DFT results

Er<sub>2</sub>Rh<sub>12</sub>Ge<sub>7</sub> in P-6, hexagonal by DFT-r2SCAN => crystallographic density D<sub>x</sub> 10.62 g/cm³, formation energy with respect to competing phases -3 meV/atom, total DOS at the Fermi energy 0.33 per eV per atom
Zn<sub>2</sub>Co<sub>3</sub>O<sub>8</sub> in C2/m, monoclinic by DFT-r2SCAN => V/N 10 Å³/atom
NaNi<sub>6</sub>Ge<sub>4</sub> in P-6m2, hexagonal by DFT-r2SCAN => bulk elastic modulus 146 GPa
Ca<sub>12</sub>V<sub>7</sub>ReO<sub>32</sub> in P1, triclinic by DFT-r2SCAN => crystallographic density D<sub>x</sub> 3.84 g/cm³, formation energy with respect to competing phases 22 meV/atom, cohesive energy E<sub>c</sub> 6.00 eV per atom
Nb<sub>5</sub>GaC<sub>2</sub> in Immm, orthorhombic, (010)-oriented surface by DFT-r2SCAN => work function Φ 3.5 eV
SrB<sub>2</sub>O<sub>4</sub> in Pbcn, orthorhombic by r2SCAN, with faces that a learned potential relaxed and DFT didn't => 5 nm particle formation energy from slabs optimized with a machine learning potential rather than DFT -2.841 eV per atom
PbTiO<sub>3</sub> in Amm2, orthorhombic by DFT-r2SCAN => ΔH<sub>f</sub> -2.5 eV per atom; vs measured: PbTiO3 (macedonite, P4mm): formation enthalpy -1198.7 kJ/mol (298.15 K)
L21 ScPd<sub>2</sub>In, neutral In-site vacancy (V<sub>In</sub>) by DFT-r2SCAN => change in net magnetic moment per vacancy 0.00 μ_B